First-principles data

Q: What does rev-vdW-DF2 give for the reaction Al(acac)I2* → Al(acac)I* + I* on Al/Ir-terminated IrAl(110) (acac: acetylacetonate) (remark: this method missed its lab check)?
A: The forward barrier Ea,fwd, referenced to the adsorbed reactant is 0.09 eV and the TS energy vs. gas-phase reactant is -2.37 eV.

Task: estimate the r2SCAN result for a Cr_Si center in cubic NiSi2 (space group Fm-3m) (Δμi ≤ 0 and vacancy E_f ≥ 0 as the only bounds on the rich limits, no limits from other compounds) (remark: not checked against measurements).
Answer: solution energy of Cr under Ni-rich conditions, relative to bulk Cr -0.31 eV and solution energy of Cr under Si-rich conditions, relative to bulk Cr -0.14 eV

Task: estimate the transition-state theory on HSE06-D3(BJ)//r2SCAN+rVV10 with a ωB97M-V cluster correction result for the reaction Si-H* + InMe3 → Si-InMe2* + CH4 (ligand exchange on a hydrogen-ended surface) on 4H-SiC(0001), with one H on each top Si atom (computational cell spanning 0.98 nm^2) (remark: not checked against measurements; on the hexagonally stacked one of this polytype's two terraces).
Answer: log10 of the reaction rate per free site (s⁻¹) from the gas phase at 1 Torr and 100 °C -20.4, log10 of the reaction rate per free site (s⁻¹) from the gas phase at 1 Torr and 200 °C -16.1, log10 of the reaction rate per free site (s⁻¹) from the gas phase at 1 Torr and 300 °C -13.3, log10 of the reaction rate per free site (s⁻¹) from the gas phase at 1 Torr and 400 °C -11.3, log10 surface reaction rate constant (s⁻¹, from the adsorbed state, 100 °C) -14.4 and log10 surface reaction rate constant (s⁻¹, from the adsorbed state, 200 °C) -8.8

Q: What does r2SCAN on r2SCAN+rVV10 geometries give for reacted TiCl4 (split into Cl3Ti (on F, O and Zn) and Cl (on Zn)) on fluorinated wurtzite ZnO(10-10), with 11.9 F per nm² (coverage 0.75 per nm²) (remark: the surface is metastable, as it has a lower form; other products may be lower)?
A: The adsorbate-induced vacuum level shift relative to the adsorbate-free surface is -0.37 eV.

Q: What does r2SCAN give for a Si vacancy near the interface of nitrided SiO2 on the polar faces of 4H-SiC (1.3 Å into the 4H-SiC from interface 2, the C face, (000-1), of 4H-SiC against nitrided SiO2, at a site bonded to 2 C + 2 N) (remark: one site in one model; one charge is only metastable; includes a wider rearrangement of the stack; the same calculation in HSE06 missed its lab check)?
A: The defect level (-2/-3) above EV of 4H-SiC is 2.89 eV.

Task: estimate the RPBE ΔSCF on r2SCAN+rVV10 geometries result for an O atom (bonded to C and Ru; O-C 1.27 Å, O-Ru 2.05 Å) of intact adsorbed Ru(acac)3 on clean (0001) surface of ruthenium (coverage 0.63 × 10¹⁴ cm⁻²) (remark: its lab check passed, but had no case like this; partly dissociated, with a bond stretched by over 18%; a charge-transfer final state, so the main line may lie higher).
Answer: EB(O 1s) (EF = 0, calibrated to one experimental line) 531.33 eV

Task: estimate the HSE06 ΔSCF on r2SCAN+rVV10 geometries result for a C atom (in CH3Al; bonded to 3 H and Al) of the adsorbed product of the step AlMe2* → AlMe* + Me* (earlier: AlMe3 monomer dissociates at its bond to Me) on bare Ge(100) in the p(2×2) buckled-dimer reconstruction (coverage 0.78 × 10¹⁴ cm⁻²) (remark: its lab check passed, but had no case like this; the product may have lower forms).
Answer: EB(C 1s) (adsorbate-free surface E_vac = 0, calibrated to one experimental line) 288.23 eV

Q: What does r2SCAN+rVV10 give for a gain peak (mostly the antisymmetric deformation of CH3 bonded to Si) in the infrared difference spectrum (after less before, reacting groups only, field normal to the surface, 20 cm-1 line width) of the step O-H* + SiMe3(NMe2) → O-SiMe3* + HNMe2 on OH/H-terminated GaAs(110) (one OH on each surface Ga, one H on each surface As) (slab model with a cell area of 1.4 nm²) (remark: not checked against measurements; the product may have lower forms)?
A: The IR intensity gain per cell, expressed as a single line of equal peak height is 7.2 km/mol.

Task: estimate the HISS result for the Vac_Si–Sb_Si pair in zinc-blende Si0.5Ge0.5 (space group F-43m) (ordered-alloy cell, N↑ − N↓ equivalent to 1 μB with defect charge 0 and 2 μB with defect charge -1) (remark: the same atoms are lower as another defect; the spin is unsure; such values missed their lab check).
Answer: vertical photoluminescence energy for electron capture at charge 0 0.53 eV, vertical photoionization energy for electron emission from charge state -1 0.84 eV, Eem for hole capture at q = -1 (vertical, if radiative) 0.51 eV and Franck-Condon photoionization energy for hole release from charge 0 0.82 eV

Q: What does r2SCAN give for a Zn atom (bonded to 4 O; to 5 O without the defect; 2.65 Å from the defect) at an O vacancy holding one H (charge -1; as H on metal; the missing O was bonded to 2 In and 2 Zn; nearest metals Zn at 1.9 Å, In at 2.1 Å, Zn at 2.7 Å, In at 3.0 Å and Ga at 3.2 Å) in non-crystalline In–Ga–Zn oxide with [In]:[Ga]:[Zn] = 1:1:2 (remark: not checked against measurements; a learned potential made the glass; metals trap two of the electrons, and in HSE06 such forms are almost never as stable as charge +1; without the cell's charged background, about 0.2 eV higher per unit of positive charge; with the core hole its sign may differ)?
A: The Zn 1s binding energy shift without final-state effects, relative to the Zn average in the defect-free film is 0.68 eV and the initial-state ΔBE(Zn 1s) vs. the same atom without the defect is 0.28 eV.

Task: estimate the PBEsol result for a kink in the step along [1-11] on the (110) surface of NiAl (space group Pm-3m) (unreconstructed, from the vicinal (6 5 -2) surface with kinks 8.3 Å apart and terraces 7.7 Å wide, the sort of kink that has 0.5 fewer Al atoms than the crystal and its terraces would have, for the Al atom with 9 neighbours within 2.98 Å).
Answer: outward relaxation perpendicular to the vicinal surface relative to the bulk-terminated position 0.04 Å and mean bond strain with respect to the bulk crystal 0.3 %

Task: estimate the rev-vdW-DF2 result for N2H4* dissociation to 2 NH2* on Mo(110) pre-covered with 6.2 I atoms/nm² (periodic surface cell of 1.12 square nanometres) (remark: this method missed its lab check on clean surfaces' barriers; only an estimate, as no saddle converged).
Answer: forward barrier Ea,fwd, referenced to the adsorbed reactant 0.69 eV, ETS − E(separately adsorbed products) 3.17 eV and ETS(covered) − ETS(clean), both relative to the gas phase 1.01 eV

Task: estimate the r2SCAN with half a core hole result for an O atom (neighbours Zn at 1.94 Å (which has 4 O), Zn at 1.95 Å (4 O), Zn at 1.97 Å (3 O), Zn at 2.01 Å (3 O); 2.65 Å from the defect) at an O vacancy (charge 0; the missing O was bonded to 4 Zn; nearest metals Zn at 1.5 Å, Zn at 1.8 Å, Zn at 2.0 Å, Zn at 2.4 Å and Zn at 3.2 Å) in amorphous indium-zinc oxide (1:5 In:Zn) (1 eV smearing, energy calibration from the experimental ZnO peak position) (remark: such values missed their lab check; a learned potential made the glass).
Answer: X-ray absorption onset E_onset at the O K edge (0.25 Mb criterion) 531.79 eV, E_centroid (O K-edge XAS, 528–548 eV) 538.61 eV and O K-edge absorption peak energy (single peak) 535.7 eV

Q: What does RPBE//rev-vdW-DF2 give for the dissociation of adsorbed WO2Cl2 into adsorbed WO2Cl and Cl on W-covered, Si-terminated tetragonal WSi2(112) (18.5 W nm⁻²) (periodic surface cell of 1.24 square nanometres) (remark: the surface itself rearranges; an adsorbed state may be short-lived; it may split as it lands; the layer is metastable)?
A: The forward barrier Ea,fwd, referenced to the adsorbed reactant is 0.20 eV.

Task: estimate the DD-PBE0 on r2SCAN geometries result for an interstitial Sn atom in Si-rich hydrogenated amorphous silicon nitride (a-SiN:H) containing 13 at.% H (charge state 0, averaged over cells) (remark: not checked against measurements; the glass is a bond-switching model; a lower path may be missing).
Answer: migration energy barrier to a distance of 10 Å, referenced to the lowest site 4.67 eV

Q: What does ωB97M-V/C-PCM//B3LYP-D4 give for the aqueous cleavage of the Ge-O bond of Ge(GeH3)3-OGeH3 (a cluster model of germanium's native oxide) by F⁻ (1 M etchant, 3 more waters treated explicitly, associative channel) (remark: this method missed its lab check)?
A: The Gibbs free energy of the reactant complex relative to the separated reactants at 25 °C is 39.8 kJ mol⁻¹, the Gibbs free energy of the intermediate (adduct) relative to the separated reactants at 25 °C is 38.1 kJ mol⁻¹ and the product-complex free energy at 25 °C, referenced to the free reactants is 49.4 kJ mol⁻¹.

Q: What does rev-vdW-DF2 give for a bilayer of α-In2Se3-type In2Te3 (fourfold side down) in AbBcA AcCbA stacking (sites lettered from the bottom, anions in capitals) (remark: not checked against measurements; rough, as the gap is nearly or fully closed; a layer's own planes slip at some shifts, so it may keep its form only by symmetry; sensitive to the choice of valence shells)?
A: The energy above the AbBcA BaAcB stacking is 123.40 meV per unit cell and the vdW gap d_vdW (atomic plane to atomic plane) is 4.110 Å.

Task: estimate the PBEsol ΔSCF on r2SCAN+rVV10 geometries result for a surface O atom (bonded to H and Ti, and to Ti of the adsorbate; 0.3 Å above the adsorbate-free surface's top heavy atom) beside the adsorbed product of the step O-H* + TiI4 → O-TiI3* + HI on hydroxylated anatase TiO2(001) surface (4.7 terminal OH/nm²) (coverage 0.78 × 10¹⁴ cm⁻²) (remark: its lab check passed, but had no case like this; the real surface's full reconstruction is left out; the product may have lower forms).
Answer: EB(O 1s) (adsorbate-free surface E_vac = 0, calibrated to one experimental line) 537.15 eV and O 1s core-level shift with respect to the substrate line 1.46 eV

Task: estimate the r2SCAN on HSE06 geometries result for Al on Zr's site next to N on O's site in monoclinic ZrO2 (space group P21/c) (charge +3, spin 1/2, on the O site with 3 Zr at a mean 2.09 Å, about C1 symmetry).
Answer: total spin-up minus spin-down population of the Al atoms 0.01 electrons, total spin-up minus spin-down population of the N atoms 0.55 electrons, total spin-up minus spin-down population of the O atoms 0.40 electrons and total spin-up minus spin-down population of the Zr atoms 0.04 electrons

Task: estimate the PBEsol on rescaled r2SCAN geometries result for a freestanding (10-10) thin film (t = 1.19 nm) of hexagonal Re (space group P63/mmc) (10-atomic-layer slab, Re-terminated on both sides with an unrelaxed first interlayer spacing of 0.80 Å).
Answer: density of states at the Fermi level 0.822 states/(eV atom)

Q: What does r2SCAN with half a core hole give for an O atom (neighbours Ga at 1.86 Å (which has 4 O), Ga at 1.86 Å (4 O), Ga at 2.04 Å (5 O)) in amorphous gallium-zinc oxide (2:1 Ga:Zn) (quenched sample no. 7, free of defects, convolved with a 1 eV broadening function, energies calibrated on the observed peak of ZnO) (remark: not checked against measurements; a learned potential made the glass)?
A: The cross section at the 1st of 2 maxima in the O K-edge NEXAFS spectrum is 1.22 Mb and the absolute height of the 2nd of 2 peaks in the oxygen K-edge absorption spectrum is 0.96 Mb.

Q: What does PBEsol on r2SCAN geometries give for vacancy-assisted Ga migration in cubic RuTi (space group Pm-3m) (on the Ru sublattice, in a pair with one Ru vacancy) (remark: not checked against measurements)?
A: The solute–vacancy binding energy (positive = attractive) is 0.05 eV.

Q: What does B2GP-PLYP-D3(BJ)//ωB97X-D3(BJ) give for the gas-phase dissociative electron attachment e⁻ + MgPhCl → MgCl⁻ + Ph (remark: not checked against measurements)?
A: The thermochemical reaction threshold ΔE(0 K) is 1.63 eV.

Q: What does r2SCAN on HSE06 geometries give for Rh on Al's site in α-Al2O3 (space group R-3c) (charge +1, spin 1/2, about C1 symmetry, nucleus: O with 3 Al at 1.86 to 2.01 Å and 1 Rh at 1.94 Å, 1.94 Å from the atom with the most spin)?
A: The quadrupolar coupling constant χ of oxygen-17 is -4.62 MHz and the Voronoi spin population of the atom is 0.072 electrons.

Q: What does r2SCAN ΔSCF give for a Ga atom (with a share of the trapped electrons; neighbours O at 1.86, 1.88 and 2.12 Å; nearest metal Ga at 2.37 Å; 1.75 Å from the defect) at an O vacancy with one H 3.0 Å away (charge -1; as H on metal; the missing O was bonded to 3 Ga; the metals nearest to the vacant site are Ga at 1.0 Å, Ga at 1.8 Å, Ga at 2.5 Å, Ga at 3.0 Å and Ga at 3.2 Å) in amorphous Ga2O3 (remark: not checked against measurements; a learned potential made the glass; metals trap two of the electrons; includes a lasting rearrangement of the glass; without the cell's charged background, about 0.2 eV higher per unit of positive charge)?
A: The Ga 2p core-level binding energy shift relative to the Ga average in the defect-free film is -0.34 eV.

Task: estimate the r2SCAN+rVV10 result for a ferroelectric Pca2_1 Hf0.5Zr0.5O2(001) film sandwiched between Mo(110) electrodes under short-circuit conditions (8 cation planes thick, ordered alloy, bcc Mo strained to fit the film, abrupt single-domain model, polarization counted from cubic fluorite, with Ti in place of the metal of the electrode's first plane at its top interface, polarized toward the top interface, planes counted from the interface that the polarization points away from) (remark: not checked against measurements).
Answer: mean QTAIM charge of the cations in cation plane 7 2.63 e and mean QTAIM charge of the cations in cation plane 8 1.88 e

Q: What does DD-PBE0 on HSE06 geometries give for Ag on Hf's site in HfZrO4 (space group Pc) (polar orthorhombic phase, Hf and Zr in alternate (001) planes, charge +1, spin 1, about C1 symmetry, nucleus: Zr with 7 O at 2.02 to 2.26 Å, 4.37 Å from the atom with the most spin) (remark: hardly checked against measurements for such a metal; a lower, rearranged state exists; the isotropic part lacks core polarization)?
A: The Zr-91 spin-dipolar hyperfine constant A_dip (A∥ = A_iso + 2A_dip) is -0.38 MHz.

Q: What does HSE06-D3(BJ)//r2SCAN+rVV10 give for the etch step (*Si)3Si(CH3) + HF(g) + HF(g) → (*Si)3SiF + CH4(g) + HF(g) (HF replacing CH3, with a second HF as the proton's relay) on CH3-terminated Si(111) (one CH3 per top-layer Si) (lateral cell size: 1.15 nm²) (remark: its k-points omit Γ, so the gap may be too wide)?
A: The lowest unoccupied energy level of the slab relative to vacuum after the reaction step and removal of any gaseous product is -2.78 eV.

Task: estimate the ωB97M-V/SMD//B3LYP-D4 result for the second transition state in the aqueous cleavage of the Si-Si bond of SiF-Si at a corner of a ten-atom cage cut from silicon and capped with H, as on a (111) face (a cluster model of silicon) by OH⁻ with N(CH3)4⁺ (3 further explicit waters, etchant at 1 mol/L, its parts already together, associative path; at this point: Si-Si breaks and H transfer).
Answer: intrinsic atomic orbital (IAO) charge on the Si center 1.12 e and IAO partial charge of the leaving silicon atom -0.15 e

Q: What does harmonic transition-state theory on optB88-vdW//rev-vdW-DF2 give for the reaction HCO* → CH* + O* on Si-terminated ZrSi2(021) (axes c < a < b) (remark: the same calculation in rev-vdW-DF2 missed its lab check on barriers; no saddle was found on the path)?
A: The log10(k1/s⁻¹), forward step, T = 200 °C is 7.4, the log10(k1/s⁻¹), forward step, T = 300 °C is 8.4, the log10(k1/s⁻¹), forward step, T = 400 °C is 9.1 and the 300 °C reverse rate constant per site at unit coverages, log10(k/s⁻¹) is -9.4.

Q: What does r2SCAN give for cubic ZrN (space group Fm-3m) (under [100] uniaxial compressive stress) (remark: past the first instability in r2SCAN)?
A: The strain energy at 14% compressive strain is 689.4 meV/atom, the strain energy at 16% compressive strain is 983.6 meV/atom, the strain energy at 18% compressive strain is 1359.2 meV/atom, the strain energy at 20% compressive strain is 1827.6 meV/atom, the strain energy at 22% compressive strain is 2391.2 meV/atom and the strain energy at 23% compressive strain is 2703.1 meV/atom.

Q: What does PBEsol on r2SCAN+rVV10 geometries give for the CoSi2(001)/Pca2_1-Hf0.5Zr0.5O2(001)/CoSi2(001) junction in short circuit with Si termination of both electrodes (8 cation planes thick, ordered alloy, fluorite-type CoSi2 strained to fit the film, abrupt single-domain model, polarization counted from cubic fluorite, with 1/2 O removed and 1/2 F added for each outermost cation at its top interface, polarized away from the top interface) (remark: not checked against measurements; the electrode is strained by up to 5.1%)?
A: The change in conduction band offset at the top electrode relative to the stoichiometric interface is -0.34 eV.